Simulation summary

compound & symmetry & system & theory & remark & result \\
\hline
ligand redistribution TiHCl3(g) + BH3(g) → TiH2Cl2(g) + BH2Cl(g) & - & - & ωB97X-D3(BJ) & - & reaction entropy change ΔS at 298 K and a pressure of 1 bar 19.4 J/(mol K); reaction zero-point energy change ΔE_ZPE -2.3 kJ mol⁻¹ \\
decomposition of surface-bound MoI4 to surface-bound MoI3 and I on Mo(110) with 7.1 coadsorbed CH3 per nm² & - & 1.12 nm² cell & optB88-vdW//rev-vdW-DF2 & the same calculation in rev-vdW-DF2 missed its lab check on clean surfaces' barriers; the layer rearranges into a higher form than its reference, and a lower one may exist; an adsorbed state may be short-lived & reaction barrier measured from the adsorbed reactant 0.56 eV \\
substitutionally doped 2H-MoS2 (P63/mmc, O on S, site fraction 6.25%, N_O = 2.3×10²¹ cm⁻³) & - & bulk layered crystal, periodic array of neutral dopants, at the undoped r2SCAN+rVV10 lattice, no spin-orbit coupling & HSE06 on r2SCAN+rVV10 geometries & not checked against measurements & dopant-induced shift of the lowest CBM sublevel 0.052 eV; Bloch spectral weight of the lowest-lying level of the split CB edge 71 %; doping-induced shift of the second-lowest level of the split conduction band edge 0.209 eV; spectral weight of the second-lowest sublevel of the split CBM 24 % \\
TaBr5* → TaBr4* + Br* on H-precovered, Al-terminated Al3Ta(110) (17.2 H/nm²) & - & 1.4 nm² cell & r2SCAN+rVV10//rev-vdW-DF2 & the same calculation in rev-vdW-DF2 missed its lab check on clean surfaces' barriers; the saddle has no imaginary mode on a rigid slab; the surface itself rearranges; the layer rearranges into a higher form than its reference, and a lower one may exist; the search may have missed a lower arrangement of the layer; may include a further rebuilding of the surface; the saddle is mainly another motion than the bond's breaking; it binds differently on the clean surface & change in transition-state energy from the clean surface, with both energies relative to the gas 1.07 eV \\
Ge-Si bond oxidation in an aqueous medium with HO2⁻ as the oxidant (SiGe represented by a Ge(GeH3)(SiH3)(OH)-SiH3 cluster) & - & 3 further explicit waters, etchant at 1 mol/L, multistep oxidation & ωB97M-V/C-PCM//B3LYP-D4 & this method missed its lab check; ωB97M-V's barriers for Ge and SiGe are far above those from measured etch rates & log10 of the Eyring rate constant per bond (s⁻¹) at 25 °C and 1 M etchant 4.3 \\
w-Al0.67Sc0.33N(0001) capacitor (Mo(110) electrodes, shorted, V = 0) & - & 8 cation planes thick, ordered alloy with zigzag chains of the rarer cation, bcc Mo strained to fit the film, abrupt single-domain model, with 1/3 H added for each outermost cation at its top interface, polarized toward the top interface, planes counted from the interface that the polarization points away from & r2SCAN+rVV10 & not checked against measurements & out-of-plane polar offset Δz(cation–anion) at cation plane 1 0.54 Å; out-of-plane polar offset Δz(cation–anion) at cation plane 2 0.51 Å; out-of-plane polar offset Δz(cation–anion) at cation plane 3 0.52 Å; out-of-plane polar offset Δz(cation–anion) at cation plane 4 0.52 Å; out-of-plane polar offset Δz(cation–anion) at cation plane 5 0.52 Å; out-of-plane polar offset Δz(cation–anion) at cation plane 6 0.52 Å \\
bare NiAl(110) & - & ordered monolayer of the phosphonic acid C8H19O3P (R-PO(OH)2 → RPO3* + H2, R = octyl), 4.33 molecules per nm², 1 per cell & rev-vdW-DF2 & not checked against measurements & ΔE_rxn per molecule (vs uncoated surface + gas, negative if favourable) -2.75 eV; area-normalized reaction energy with respect to the uncoated substrate and the vapor (negative values favorable) -11.9 eV/nm²; substrate workfunction (WF) before SAM deposition 4.97 eV \\
HfO2 & Pca21 & Y on Hf's site next to Y on Hf's site, charge -1, spin 1/2, about C1 symmetry, nucleus: Hf with 7 O at 2.03 to 2.28 Å, 4.51 Å from the atom with the most spin & HSE06 & this charge is never the stable one; the electron may be partly the host's own & Voronoi spin population of the atom 0.002 electrons; p-orbital spin population in the atom's PAW sphere 0.001 electrons; atomic d spin population ρ_d (PAW sphere) -0.001 electrons \\
zinc monoxide & - & Rh on the Zn site, in its lowest form at each charge & r²SCAN & not checked against measurements & ΔV_rel (q = +2, E_F = E_V) 10.7 Å3; relaxation volume ΔV_rel of the +2 charge state, Fermi energy at the conduction band edge 14.0 Å3; slope of defect formation energy vs. (001) biaxial tensile strain, charge state +2, Fermi level at VBM -181 meV/%; lowest slope of formation energy vs. tensile strain among defect orientations, uniaxial stress along [100], charge +2, Fermi level at the valence band maximum -84 meV/%; maximum strain derivative of the defect formation energy over orientations, uniaxial tension along [100], charge state +2, Fermi level at the VBM -29 meV/% \\
amorphous phase of In-Ga-Zn-O with 2:3:1 cation stoichiometry & - & H atom (neighbours In at 1.90 Å (which has 5 O), In at 1.97 Å (6 O); nearest O at 2.48 and 2.53 Å) at interstitial H (charge -1; as H on metal; nearest metals In at 1.9 Å, In at 2.0 Å, Ga at 3.0 Å, Ga at 3.2 Å and In at 3.4 Å) & r²SCAN & such values missed their lab check, which had only other elements; a learned potential made the glass; the structure isn't a minimum in HSE06; usually not the lowest form at this charge & ²H quadrupole coupling constant C_Q 0.039 MHz; η_Q 0.66 \\
amorphous phase of In-Ga-Zn-O with 3:2:1 cation stoichiometry & - & In atom (with a share of the trapped electrons; neighbours O at 2.10, 2.16 and 2.22 Å; nearest metal In at 2.90 Å; 1.87 Å from the defect) at an O vacancy (charge 0; the missing O was bonded to 3 In; nearest metals In at 1.9 Å, In at 1.9 Å, In at 2.5 Å, In at 3.0 Å and Ga at 3.4 Å) & r²SCAN & a learned potential made the glass & number of s electrons gained within the atom's sphere on introducing the defect 0.13 \\
(V_O + F) complex near the SiO2/Si0.75Ge0.25(001) interface with Si0.75Ge0.25 coherently strained to Si & - & 5.6 Å into the amorphous SiO2 from interface 1 & HSE06 & one site in one model; this method missed its lab check & isotropic Si-29 hyperfine coupling constant of the atom with the largest spin density, charge state 0 -1352.2 MHz \\
solid C6H18Cl2NSbSi2 (SMILES C[Si](C)(C)[N]([Sb]([Cl])[Cl])[Si](C)(C)C) & - & molecular crystal, space group P32, 9 formula units per primitive cell & rev-vdW-DF2 & - & crystal density 1.702 g/cc; lattice constant a 23.625 Å; lattice constant c 6.413 Å \\
gas-phase dissociative ionization e⁻ + Co(CO)2(NO)(SMe2) → Co(CO)(NO)(SMe2) + CO⁺ + 2 e⁻ & - & - & PBE0-D3(BJ)//ωB97X-D3(BJ) & not checked against measurements & thermodynamic energy threshold E_thr at 0 K 15.33 eV \\
intermediate in the aqueous cleavage of the Si-Si bond of Si(SiH3)2F-SiH3 (a cluster model of silicon) by HF with H3O⁺ & - & 3 further explicit waters, etchant at 1 mol/L, its parts already together, associative path; at this point: adduct & ωB97M-V/SMD//B3LYP-D4 & - & WBI(Si–Si_leaving) 0.96; IAO partial charge of the central Si 0.55 e; IAO partial charge of the leaving silicon atom 0.38 e \\
bare anatase TiO2(101) & - & reaction Sn(NMe2)4 → Sn(NMe2)3* + NMe2* (dissociative adsorption), 1.16 nm² cell & r2SCAN+rVV10 & crowded by its periodic images & μ_z(TS) − μ_z(initial surface) per cell with z pointing out of the surface 0.71 e Å \\
short-circuited W(110)/HfO2(001)/W(110) capacitor with a polar Pca2_1 film & - & 8 cation planes thick, bcc W strained to fit the film, abrupt single-domain model, polarization counted from cubic fluorite, with 1 O removed for each outermost cation at its top interface, at the bottom electrode & PBEsol with a finer k-mesh on r2SCAN+rVV10 geometries & the same calculation in r2SCAN+rVV10 missed its lab check; includes any change in the interface's bonding & change in electron Schottky barrier height on polarization reversal (P away from minus toward the electrode) -0.66 eV \\
third activated complex of the reaction in which HBr splits the aluminum–phosphorus bond of Al(OH)2(H2O)-PH2 (a cluster mimicking AlP) in aqueous solution & - & 3 further explicit waters, etchant at 1 mol/L, its parts already together, a path on which the metal first binds the new group; at this point: Al-P breaks & B3LYP-D4/C-PCM & - & Al–P_LG distance (LG: leaving group) 3.016 Å; absolute value of the imaginary frequency 83 cm^-1 \\
wurtzite GaN & P63mc & interstitial Pt, charge +1, spin 1/2, about C1 symmetry, nucleus: Ga with 4 N at 1.90 to 1.95 Å, 3.6 Å from the atom with the most spin & r2SCAN on HSE06 geometries & - & ⁶⁹Ga quadrupole coupling constant -8.60 MHz; Voronoi spin population of the atom 0.002 electrons \\
amorphous phase of In-Ga-Zn-O with 2:1:2 cation stoichiometry & - & Zn atom (with a share of the trapped electrons; neighbours O at 1.95 and 2.05 Å; H at 1.69 Å; nearest metal In at 2.54 Å; 1.69 Å from the defect) at an O vacancy with one H 2.2 Å away (charge -1; as H on metal; the missing O was bonded to 2 In and 1 Zn; the metals nearest to the vacant site are Zn at 1.7 Å, In at 2.0 Å, In at 2.4 Å, Zn at 2.9 Å and Ga at 3.5 Å) & r²SCAN & a learned potential made the glass; metals trap two of the electrons, and in HSE06 such forms are almost never as stable as charge +1 & number of s electrons gained within the atom's sphere on introducing the defect 0.10 \\
gallium monoarsenide & - & complex of the As vacancy and Si on the Ga site, in its lowest form at each charge & HSE06 & - & change in defect formation energy at -1.5% volumetric strain under hydrostatic deformation, charge state 0 -125 meV; change in defect formation energy at +1.5% volumetric strain under hydrostatic deformation, charge state 0 107 meV; change in defect formation energy at -2% biaxial strain in the (001) plane, most favorable orientation, charge state 0 -449 meV; change in defect formation energy at +2% biaxial strain in the (001) plane, most favorable orientation, charge state 0 50 meV; formation enthalpy change of the defect in charge state 0 with uniaxial loading along [110] to -1% strain, preferred orientation -170 meV; formation enthalpy change of the defect in charge state 0 with uniaxial loading along [110] to +1% strain, preferred orientation -10 meV \\
Si on Ga's site near the interface of Si3N4 on the polar faces of GaN & - & 1.5 Å into the GaN from interface 2, the N face, (000-1), of GaN against Si3N4, at a site bonded to 4 N & r²SCAN & one site in one model; shallow levels aren't counted & sole stable charge state within the GaN band gap 1 e \\
amorphous phase of In-Ga-Zn-O with 5:1:6 cation stoichiometry & - & O atom (bonded to 2 In and 1 Ga; 3.87 Å from the defect) at interstitial H (charge -1; as H on metal; nearest metals Zn at 1.6 Å, In at 2.0 Å, Zn at 2.4 Å, Zn at 2.6 Å and Zn at 3.2 Å) & r²SCAN & such values missed their lab check; a learned potential made the glass; usually not the lowest form at this charge; includes a lasting rearrangement of the glass & ¹⁷O NMR quadrupolar coupling parameter C_Q -5.02 MHz; η_Q 0.76 \\
reaction AlH3(N(CH3)3)* → AlH3* + N(CH3)3* on Al-terminated D023-ZrAl3(110) & - & - & harmonic transition-state theory on RPBE//rev-vdW-DF2 & - & log10 of the forward rate constant in s⁻¹ at 200 °C 7.3; log10 of the forward rate constant in s⁻¹ at 300 °C 8.3; log10 of the forward rate constant in s⁻¹ at 400 °C 9.0; log10 of the reverse rate constant in s⁻¹ at 300 °C, per site at unit coverages 6.1; log10 of the reaction probability per gas-surface collision at 300 °C -1.7 \\
an O vacancy with Mg in place of Hf beside it near the interface of monoclinic HfO2(001) on amorphous SiO2 & - & 0.7 Å into the monoclinic HfO2 from interface 1 & HSE06 & one site in one model; shallow levels aren't counted & thermodynamically stable charge state at E_F = E_VBM of monoclinic HfO2 0.00 e; most stable charge state with the Fermi level at the conduction-band minimum of monoclinic HfO2 -1 e \\
a single Zn adatom on bare MgO(100) & - & - & r2SCAN+rVV10 & - & nearest-neighbour distance to O at the preferred adsorption site 2.41 Å; adatom z coordinate at its ground-state site, with the clean surface's topmost atom at z = 0 2.45 Å; Bader charge in the most favourable adsorption site -0.04 e; size of the adatom's Hirshfeld spin moment at its lowest-energy binding site 0.00 Bohr magnetons \\
interstitial H near the interface of amorphous Al2O3 on SnO(001) & - & 0.4 Å into the amorphous Al2O3 from interface 1, bonded to 1 O at charge +1, bonded to 1 Sn at charge -1, Fermi level at the VBM of SnO, against H2 molecules & HSE06+D3(BJ) & one site in one model; not checked against measurements & E_f (q = +1) -0.30 eV \\
amorphous In-Ga-O with In:Ga = 1:5 & - & Ga atom (neighbours O at 1.81, 1.83, 1.86 and 1.88 Å; nearest metal Ga at 2.82 Å), defect-free, quenched sample 7 & r2SCAN ΔSCF & not checked against measurements; a learned potential made the glass & Ga 2p core-level shift (CLS) from the mean Ga binding energy in the pristine film 0.13 eV \\
pristine Rh(111) slab & - & band of the symmetric Rh-Al stretch of Al bonded to two C and three Rh (mixed with the motion of the slab's own bonds; one mode per cell) at the reacting site after the step AlMe3 → AlMe2* + Me*, 1.0 nm² cell & r2SCAN+rVV10 & not checked against measurements; the product may have lower forms & per-cell infrared absorption intensity for light polarized normal to the surface 3.4 km/mol \\
F-bearing amorphous SiO2, rearranged & - & one impact of a neutral 25 eV Xe atom, incident along the normal, aimed at a point 0.1 Å from the highest Si atom, on a line that passes 0.89 Å from F 0.8 Å above the top and 0.10 Å from Si 0.4 Å below the top, slab at 0 K, at the moment of the greatest force on the projectile & r2SCAN molecular dynamics & the total energy wasn't well conserved; one trajectory, not a mean; a learned potential made the glass & kinetic energy of the projectile 6.74 eV \\
orthorhombic (Pca2_1) HfO2(001) ferroelectric capacitor with Ti-terminated TiN(111) electrodes at zero bias & - & 8 cation planes thick, rock-salt TiN strained to fit the film, abrupt single-domain model, polarization counted from cubic fluorite, polarized from bottom to top, with one O moved from the film's outermost layer into the electrode at the top interface, one per 79 Å², neutral cell, planes counted from the interface that the polarization points away from & r2SCAN+rVV10 & not checked against measurements; an electrode reconstructed; the defect may be spread over several sites & LDOS at E_F (cation plane 1) 0.22 per eV per cation; LDOS at E_F (cation plane 2) 0.010 per eV per cation; LDOS at E_F (cation plane 3) 0.0012 per eV per cation; LDOS at E_F (cation plane 4) 0.00011 per eV per cation; LDOS at E_F (cation plane 5) 0.00022 per eV per cation; LDOS at E_F (cation plane 6) 0.0027 per eV per cation \\
a 2-atom Sb cluster on bare C54-TiSi2(001) & - & lowest form found, including any reaction with the surface & PBEsol & the same calculation in r2SCAN+rVV10 missed its lab check; it reacts with the surface, and a lower structure may well be missing; the thin slab distorts; the surface is metastable, as it has a lower form & island binding energy per atom with respect to well-separated adatoms (> 0 if bound) -0.41 eV; E_b = (E_slab + n E_atom − E_cluster/slab)/n 3.95 eV \\